| compound | space group | method | magnitude of the spin contribution to the neptunium magnetic moment in the presence of SOC [μ_B] |
|---|---|---|---|
| orthorhombic scandium neptunium sulfide ScNpS3 | Cmcm | DFT (r2SCAN) | 3.46 |